Formula & Symmetry & Method & Remark & Result \\
\hline
orthorhombic ThCoGe2 & Cmcm & Ziman's formula (on r2SCAN's electron-phonon coupling, with PBEsol's spin-orbit correction) & - & r2SCAN phonon-limited temperature coefficient of resistivity α at 300 K with any correction for spin-orbit coupling 0.357 % per K \\
NdCu2Ge2 & I4/mmm & r2SCAN & - & calculated density 7.94 g cm⁻³; ΔE vs. competing phases -80 meV atom⁻¹; electronic density of states at the Fermi level N(EF) 0.24 per eV per atom \\
monoclinic BaSrCoN2 & C2/m & HSE06 & - & calculated smallest valence-to-conduction band separation at the same k-point 1.63 eV \\
hexagonal Ti2Ge & P-62m & r2SCAN & - & r.m.s. velocity on the Fermi surface 2.83 10⁵ m/s; plasma frequency for light polarized along a 1.57 eV; ħω_p,b 1.57 eV; c-axis plasma frequency 3.96 eV \\
monoclinic Zr4Os2In5 & P2/m & r2SCAN & - & elastic shear modulus 53 GPa; elastic modulus 136 GPa \\
Zr2InC MAX phase & P63/mmc & r2SCAN & - & r.m.s. velocity on the Fermi surface 6.33 10⁵ m/s; plasma frequency for light polarized along a 4.51 eV; ħω_p,b 4.51 eV; c-axis plasma frequency 1.81 eV \\
monoclinic Ca2V3O8 & C2/m & r2SCAN & the magnetic order is undecided & largest local moment 0.80 Bohr magnetons; magnetization 0.22 T; lowest energy among non-FM spin configurations, referenced to FM 1 meV per magnetic atom \\
TiSi2O6 & C2/c & r2SCAN & - & a-axis lattice thermal conductivity at 300 K (r2SCAN, phonon BTE) 9.01 W m⁻¹ K⁻¹; r2SCAN lattice thermal conductivity κL in the b direction at 300 K from the phonon Boltzmann equation 9.25 W m⁻¹ K⁻¹; κL along c at 300 K (r2SCAN-BTE) 13.76 W m⁻¹ K⁻¹; phonon mean free path at 50% cumulative lattice thermal conductivity at 300 K (BTE, r2SCAN) 32.4 nm; mean κ_lat at 300 K with no phonon–isotope scattering (r2SCAN phonon BTE) 10.72 W m⁻¹ K⁻¹; four-phonon contribution to the total scattering rate of heat-carrying phonons at 300 K (BTE, r2SCAN) 10.9 % \\